DFT results

In<sub>2</sub>ZrF<sub>6</sub> (No. 12), uniaxial strain ε = +1% along [100] | DFT (PBEsol) | static relative permittivity: 24
Au2SnBr6 (R-3), at 4 GPa | SevenNet-0+D3(BJ) (machine-learned potential) | lowest zone-centre optic mode frequency (negative when imaginary): 21.67 cm-1
VMn<sub>2</sub> (No. 139) | DFT (PBEsol) | lowest zone-centre optic mode frequency (negative when imaginary): 185.6 cm-1
Mg<sub>3</sub>BN<sub>3</sub> (No. 123), +2.4% axial strain along [001] at fixed cross-section | DFT (PBEsol) | computed direct gap E<sub>g</sub>,dir: 0.542 eV
tetrarooseveltite (BiAsO<sub>4</sub>) | HSE06 hybrid DFT | a-axis length: 5.092 Å | unit-cell edge length c: 11.69 Å | density ρ: 7.628 g/cm³ | mean nearest-neighbour distance: 1.816 Å [experiment: a = 5.08, c = 11.7 Å (tetragonal), density = 7.64 g/cm³ (tetrarooseveltite, scheelite type, from X-ray cell)]
HfTaTi<sub>2</sub>N<sub>4</sub> (No. 65) | TM | formation energy per atom: -1.6 eV/atom
V<sub>2</sub>GaC (No. 160) | r2SCAN meta-GGA | mean density of states in a window of roughly ±0.2 eV centred on E<sub>F</sub>: 0.527 states/eV per atom | avg. Fermi velocity v<sub>F</sub>: 3.273 10⁵ m/s
alpha-TiAu, +2.4% axial strain along [001] at fixed cross-section | HSE06 hybrid DFT | mean density of states in a window of roughly ±0.2 eV centred on E<sub>F</sub>: 0.399 states/eV per atom | avg. Fermi velocity v<sub>F</sub>: 5.632 10⁵ m/s | strain energy per atom: 6.149 meV per atom | tension-positive uniaxial stress: 4.631 GPa
KIF<sub>2</sub> (No. 194) | DFT (PBEsol) | lowest zone-centre optic mode frequency (negative when imaginary): -29.14 cm-1 | average high-frequency dielectric constant: 2.480 | n<sub>avg</sub> (long-wavelength limit, mean over directions): 1.575
HfPtAu<sub>2</sub> (No. 123) | SevenNet-0 (machine-learned potential) | volume: 18 A^3/atom
LiNbOsGe (No. 216) | HSE06 hybrid DFT | formation energy per atom: -0.5 eV/atom
CrRh<sub>4</sub> (No. 87) | SevenNet-0 (machine-learned potential) | C44: 84.83 GPa | ν<sub>VRH</sub>: 0.421 | polycrystalline P-wave velocity: 5.006 km/s | speed of sound (shear waves, polycrystal): 1.845 km/s | elastic Debye temperature θ<sub>D</sub>: 259.7 K